First-principles data

Al2S3 (Cc) / r2SCAN meta-GGA / mean distance from Al to its 4 nearest neighbours 2.268 Å
ordered Al0.75In0.25P0.5Sb0.5 (Cm) / HSE06 hybrid DFT / mean distance from Al to its 4 nearest neighbours 2.536 Å / mean distance from In to its 4 nearest neighbours 2.656 Å
titanite-type CaAlTaO5 / r2SCAN meta-GGA / mean distance from Al to its 4 nearest neighbours 1.757 Å
ordered BaAl1.5In0.5Se2Te2 (Pm) / r2SCAN meta-GGA / mean distance from Al to its 4 nearest neighbours 2.528 Å / mean distance from In to its 4 nearest neighbours 2.694 Å
SrAl4S7 (strontium aluminum sulfide) (C2/c) / HSE06 hybrid DFT / mean distance from Al to its 4 nearest neighbours 2.255 Å
ordered Zr2Fe2Al0.5Ga0.5 (C2/m) / r2SCAN meta-GGA / mean distance from Al to its 4 nearest neighbours 2.544 Å / mean distance from Ga to its 4 nearest neighbours 2.535 Å
ordered LiAlS1.5Se0.5 (C2) / r2SCAN meta-GGA / mean distance from Al to its 4 nearest neighbours 2.293 Å
ordered Al1.5Ga0.5SSe2 (Cm) / r2SCAN meta-GGA / mean distance from Al to its 4 nearest neighbours 2.378 Å
ordered AgZnAl0.5In0.5Se3 (P1) / r2SCAN meta-GGA / mean distance from Al to its 4 nearest neighbours 2.414 Å